Crystal & Space group & Theory & Average volume per atom [Å³/atom] \\
\hline
Co2 Pd3 Si10 & I4/mmm & DFT (r2SCAN) & 14.4 \\